Computed values

When HfCl4 adsorbed on a full inhibitor layer of 1,2,4-triazole (bound by triazole → C2H3N3*; 2.7 per nm²) on clean (110) facet of W (1.48 nm² cell) is calculated with transition-state theory on optB88-vdW//r²SCAN+rVV10 (remark: not checked against measurements; with estimated vibrations), the Arrhenius activation energy for molecular desorption (250 °C) is 1.65 eV, the log10 of the first-order rate constant for molecular desorption in s⁻¹ at 150 °C is -1.4, the log10 of the first-order rate constant for molecular desorption in s⁻¹ at 250 °C is 2.4 and the log10 of the first-order rate constant for molecular desorption in s⁻¹ at 350 °C is 4.9.